Simulation summary

Task: estimate the r2SCAN+rVV10 result for the etch step (*C)3Si• + HCl(g) → (*C)3SiCl + H(g) (the dangling bond taking Cl from HCl) on 4H-SiC(0001) with a monolayer of H (one on each outermost Si atom) (computational cell spanning 0.98 nm² in the surface plane) (remark: on the hexagonally stacked one of this polytype's two terraces).
Answer: Si-Cl distance at the transition state (a bond that the reaction forms) 2.39 Å, Cl-H distance at the transition state (a bond that the reaction breaks) 1.50 Å and lower bound on the transition state's imaginary frequency 258 cm-1

Task: estimate the r2SCAN+rVV10 result for the etch step Cl(g) → Cl (on its neighbour Si), with none of the surface's bonds parted (the first reaction of Cl• near the Si-Si back bond of (*Si)2(*SiCl)SiCl; doped with As; As in place of a subsurface Si, two bonds from the site) on Si(100)-(2×1), with one Cl on each dimer atom (1.18 nm² cell) (remark: the etchant has already bound at the start; the saddle may be that of another motion).
Answer: Si-Cl distance at the transition state (a bond that the reaction forms) 2.56 Å and lower bound on the transition state's imaginary frequency 68 cm-1